gas-phase abstraction Ru(MeCp)2 + Cl → Ru(cyclo[C(CH2)CHCHCHCH])(MeCp) + HCl by ωB97M-V//ωB97X-D3(BJ) (remark: this method missed its lab check on transition metals' reaction enthalpies) → ΔH$_{rxn}$ at 298 K -41.0 kJ/mol, Gibbs free energy of reaction at 100 °C and 1 bar -52.3 kJ/mol, Gibbs free energy of reaction at 200 °C and 1 bar -55.5 kJ/mol, Gibbs free energy of reaction at 300 °C and 1 bar -58.8 kJ/mol, Gibbs free energy of reaction at 400 °C and 1 bar -62.1 kJ/mol
gas-phase ligand-exchange reaction TiH$_{2}$F$_{2}$ + BH$_{3}$ → TiH$_{3}$F + BH$_{2}$F by CCSD(T)//ωB97X-D3(BJ) (remark: not checked against measurements) → ΔH$_{rxn}$ at 298 K 87.2 kJ/mol
reaction of SiHCl$_{2}$NH$_{2}$ with NH$_{3}$ to form SiHCl(NH$_{2}$)$_{2}$ and HCl in the gas phase by PW6B95-D3(BJ)//ωB97X-D3(BJ) → ΔH$_{rxn}$ at 298 K 27.4 kJ/mol
gas-phase abstraction Ir(MeCp)(chd) + F → Ir(cyclo[CH2CHCHCHCHCH])(MeCp) + HF, chd: 1,3-cyclohexadiene by PW6B95-D3(BJ)//ωB97X-D3(BJ) (remark: the same calculation in ωB97M-V missed its lab check on transition metals' reaction enthalpies) → ΔH$_{rxn}$ at 298 K -192.6 kJ/mol
gas-phase ligand-exchange reaction TaH$_{2}$Br$_{3}$ + AlH$_{3}$ → TaH$_{3}$Br$_{2}$ + AlH$_{2}$Br by CCSD(T)//ωB97X-D3(BJ) (remark: not checked against measurements) → ΔH$_{rxn}$ at 298 K -9.5 kJ/mol
reaction of GeCl(OCH$_{3}$)$_{3}$ with CH$_{3}$OH to form Ge(OCH$_{3}$)$_{4}$ and HCl in the gas phase by CCSD(T)//ωB97X-D3(BJ) → ΔH$_{rxn}$ at 298 K 25.7 kJ/mol
gas-phase insertion pathway from AlH(CH$_{3}$)$_{2}$ + SiHCl to AlH(SiHClCH$_{3}$)(CH$_{3}$) by r2SCAN-D4//ωB97X-D3(BJ) (remark: an atom bridges the metal and another atom in the product) → ΔH$_{rxn}$ at 298 K -209.0 kJ/mol
protolytic ligand exchange Zr(N(CH$_{3}$)$_{2}$)4 + CH$_{3}$OH → Zr(N(CH$_{3}$)$_{2}$)3(CH$_{3}$O) + HN(CH$_{3}$)$_{2}$ in the gas phase by r2SCAN-D4//ωB97X-D3(BJ) (remark: the same calculation in ωB97M-V missed its lab check on transition metals' reaction enthalpies) → ΔH$_{rxn}$ at 298 K -71.9 kJ/mol
gas-phase protolytic ligand exchange between MoF$_{5}$ and CH$_{3}$CH(CH$_{3}$)OH forming Mo(CH$_{3}$CH(CH$_{3}$)O)F$_{4}$ and HF by r2SCAN-D4//ωB97X-D3(BJ) (remark: the same calculation in ωB97M-V missed its lab check on transition metals' reaction enthalpies) → ΔH$_{rxn}$ at 298 K -34.2 kJ/mol
reaction of GeCl$_{4}$ with PH$_{3}$ to form GeCl$_{3}$PH$_{2}$ and HCl in the gas phase by PW6B95-D3(BJ)//ωB97X-D3(BJ) → ΔH$_{rxn}$ at 298 K 25.1 kJ/mol
gas-phase abstraction Cu(Me-amd) + CH$_{3}$ → Cu(CH$_{3}$NC(CH$_{3}$)NCH$_{2}$) + CH$_{4}$, Me-amd: N,N'-dimethylacetamidinate by PW6B95-D3(BJ)//ωB97X-D3(BJ) (remark: the same calculation in ωB97M-V missed its lab check on transition metals' reaction enthalpies) → ΔH$_{rxn}$ at 298 K -118.3 kJ/mol
reaction of CuCl with HBr to form CuBr and HCl in the gas phase by PBE0-D3(BJ)//ωB97X-D3(BJ) (remark: the same calculation in ωB97M-V missed its lab check on transition metals' reaction enthalpies) → ΔH$_{rxn}$ at 298 K -25.5 kJ/mol
gas-phase oxygen transfer Cu(acac) + N2O → CuO(acac) + N2, acac: acetylacetonate by PBE0-D3(BJ)//ωB97X-D3(BJ) (remark: the same calculation in ωB97M-V missed its lab check on transition metals' reaction enthalpies) → ΔH$_{rxn}$ at 298 K -38.4 kJ/mol
reaction ZrF$_{4}$(g) + Si$_{2}$Cl$_{6}$(g) → Zr(SiCl$_{3}$)F$_{3}$(g) + SiCl$_{3}$F(g) by CCSD(T)//ωB97X-D3(BJ) (remark: not checked against measurements; an atom bridges the metal and another atom in the product) → ΔH$_{rxn}$ at 298 K 69.5 kJ/mol
gas-phase protolysis Pt(CH3)CpF2 + HF → PtCpF3 + CH4 by PBE0-D3(BJ)//ωB97X-D3(BJ) (remark: the same calculation in ωB97M-V missed its lab check on transition metals' reaction enthalpies) → ΔH$_{rxn}$ at 298 K 62.2 kJ/mol
gas-phase protolysis ScCp2Cl + HI → ScCpClI + CpH by PW6B95-D3(BJ)//ωB97X-D3(BJ) (remark: the same calculation in ωB97M-V missed its lab check on transition metals' reaction enthalpies) → ΔH$_{rxn}$ at 298 K 13.5 kJ/mol
oxidative addition Ru(CH$_{2}$CHCH$_{2}$)$_{2}$(g) + NH$_{3}$(g) → RuH(CH$_{2}$CHCH$_{2}$)$_{2}$(NH$_{2}$)(g) by PBE0-D3(BJ)//ωB97X-D3(BJ) (remark: the same calculation in ωB97M-V missed its lab check on transition metals' reaction enthalpies) → ΔH$_{rxn}$ at 298 K -41.7 kJ/mol
the gas-phase ligand exchange SnCl2 + SiH3N(CH3)2 → Sn(N(CH3)2)Cl + SiH3Cl by PBE0-D3(BJ)//ωB97X-D3(BJ) (remark: not checked against measurements) → ΔH$_{rxn}$ at 298 K 30.8 kJ/mol
the gas-phase protolysis Ir(acac)(cod) + (CH3)3CNH2 → Ir((CH3)3CNH)(cod) + Hacac, Hacac: acetylacetone (enol), acac: acetylacetonate, cod: 1,5-cyclooctadiene by PW6B95-D3(BJ)//ωB97X-D3(BJ) (remark: the same calculation in ωB97M-V missed its lab check on transition metals' reaction enthalpies) → ΔH$_{rxn}$ at 298 K 145.5 kJ/mol
oxidative addition Co(CH$_{2}$CHCH$_{2}$)(CO)$_{2}$(g) + H$_{2}$O(g) → CoH(CH$_{2}$CHCH$_{2}$)(OH)(CO)$_{2}$(g) by PBE0-D3(BJ)//ωB97X-D3(BJ) (remark: the same calculation in ωB97M-V missed its lab check on transition metals' reaction enthalpies; a species has a lower, rearranged form; the path may end in a higher isomer of the product) → ΔH$_{rxn}$ at 298 K 83.4 kJ/mol
gas-phase ligand-exchange reaction IrH$_{3}$F$_{3}$ + BH$_{3}$ → IrH$_{4}$F$_{2}$ + BH$_{2}$F by CCSD(T)//ωB97X-D3(BJ) (remark: not checked against measurements; a species has a lower, rearranged form; strong spin-orbit coupling is left out; a species is a high-lying quartet, not what would really form) → ΔH$_{rxn}$ at 298 K -164.4 kJ/mol
gas-phase ligand-exchange reaction ScHCl$_{2}$ + BH$_{3}$ → ScH$_{2}$Cl + BH$_{2}$Cl by r2SCAN-D4//ωB97X-D3(BJ) (remark: not checked against measurements) → ΔH$_{rxn}$ at 298 K 132.0 kJ/mol
reaction of RuOF$_{4}$ with H$_{2}$O$_{2}$ to form RuO(OOH)F$_{3}$ and HF in the gas phase by PW6B95-D3(BJ)//ωB97X-D3(BJ) (remark: the same calculation in ωB97M-V missed its lab check on transition metals' reaction enthalpies) → ΔH$_{rxn}$ at 298 K -65.7 kJ/mol
reaction of Ta(CH$_{3}$)$_{3}$Cl$_{2}$ with CH$_{3}$SH to form Ta(CH$_{3}$S)(CH$_{3}$)$_{3}$Cl and HCl in the gas phase by ωB97M-V//ωB97X-D3(BJ) (remark: this method missed its lab check on transition metals' reaction enthalpies) → ΔH$_{rxn}$ at 298 K 63.9 kJ/mol, Gibbs free energy of reaction at 100 °C and 1 bar 69.5 kJ/mol, Gibbs free energy of reaction at 200 °C and 1 bar 70.8 kJ/mol, Gibbs free energy of reaction at 300 °C and 1 bar 72.0 kJ/mol, Gibbs free energy of reaction at 400 °C and 1 bar 73.2 kJ/mol